formula & space group & system & method & remark & top zone-centre optical mode [cm^-1] \\
\hline
potassium strontium iodide KSrI₃ & #63 & P = 4 GPa & PBEsol & without LO-TO splitting & 176 \\
Ni-Mn compound NiMn & #166 & - & PBEsol & without LO-TO splitting & 315 \\
WSn₃S₆Te₂ & #156 & - & r2SCAN+rVV10 & without LO-TO splitting & 372 \\
Nb-Mo-Ru compound Nb₃MoRu₂ & #65 & +1.5% biaxial strain parallel to (001), zero out-of-plane strain & r2SCAN & without LO-TO splitting & 232 \\
CuGaSeTe & I212121 & - & r2SCAN & without LO-TO splitting & 222 \\
Cu-Ag compound CuAg & #187 & using the PdAg cell parameters & PBEsol & without LO-TO splitting & 153 \\
HfZr₂GeO₈ & #35 & - & r2SCAN & without LO-TO splitting & 799 \\
GeSn₉ & #160 & under biaxial strain of +3% in the (0001) plane & r2SCAN & without LO-TO splitting & 206 \\